Computed values

When the (11-20) face of TaVC [P3m1] (t_film = 7.6 Å) is calculated with GGA-PBE, the work function Φ is 3.56 eV.
When Sb3Al3P2As4 [Cm] is calculated with GGA-PBE (remark: doubtful: the gap is so narrow that the bands may be inverted), the directionally averaged hole effective mass (harmonic mean) is 0.194 mₑ.
We ran HSE06@PBE on the (010) face of CdAs [Pbca] (t_film = 7.8 Å) and found that its calculated direct band gap is 1.183 eV.
When PbSi5Ge4C2 [Cm] is calculated with LDA (remark: doubtful: it includes the strain energy of another functional's geometry), the mixing enthalpy with respect to Cm PbSi5Ge6 and Cm PbSi5C6 is 244.5 meV/atom.
We ran GGA-PBE on Ge_Ga in zinc-blende GaBi (substituted fraction x = 1/16) and found that its mean density of states in a window of roughly ±0.4 eV centred on E_F is 0.124 states/eV per atom.
When the (010) face of WMo [Imma] (t_film = 6.7 Å) is calculated with GGA-PBEsol (remark: doubtful), the mean density of states in a window of roughly ±0.2 eV centred on E_F is 0.911 states/eV per atom.
When the (100) face of In5N2P2As [I-4m2] (t_film = 7.9 Å) is calculated with LDA (remark: doubtful: it includes the strain energy of another functional's geometry), the surface energy σ is 0.76 J/m^2.
We ran r²SCAN on the (001) face of InAs [Pa-3] (t_film = 11.3 Å) and found that its mean NN distance is 2.600 Å, its distance between the top and bottom atomic planes of the slab is 9.720 Å and its smallest interatomic separation is 2.566 Å.
When neutral Vac_Cu (site 2 of 2) in Cu2GaAlS4 [I-4] (biaxial ε_∥ = +2.25% on (001), 32 atoms/cell) is calculated with GGA-PBE (remark: doubtful: the moment doesn't fit the electron count, so bands are partly filled on this k-mesh), the cell spin magnetic moment is 0.881 μ_B and the maximum local spin moment is 0.087 μ_B.
We ran PBE+D3(BJ) on In_Si (site 1 of 2) in SnSi3O8 [C2] (substituted fraction x = 1/6) and found that its cell spin magnetic moment is 1 μ_B and its maximum local spin moment is 0.096 μ_B.
When Ge_Ga in Al3GaO6 [Cm] (substituted fraction x = 1/4) is calculated with SevenNet-l3i5 (machine-learned potential), the substitution energy E_sub is 2.11 eV.
When TaMoS4 [P-3m1] is calculated with PBE+D3(BJ) (remark: doubtful), the mean density of states in a window of roughly ±0.4 eV centred on E_F is 0.319 states/eV per atom.
We ran GGA-PBEsol on B substituting for Si (site 1 of 3) in SnSi3Ge4 [Cm] (1 in 12) and found that its mean density of states in a window of roughly ±0.4 eV centred on E_F is 0.110 states/eV per atom.
When the (11-20) surface of Al2PAs [P3m1] (6.0 Å film) is calculated with HSE06@PBE, the calculated energy band gap is 1.79 eV.
When the (0001) face of Ru (t_film = 17.2 Å) is calculated with EAM (force field), the surface energy σ is 3.03 J/m^2.
When a neutral Sn vacancy in cubic BaSnO3 [Pm-3m] (40-atom cell) is calculated with GGA-PBEsol, the mean outward relaxation of the nearest neighbours around the defect is 0.089 Å and the maximum change in position of a host atom is 0.131 Å.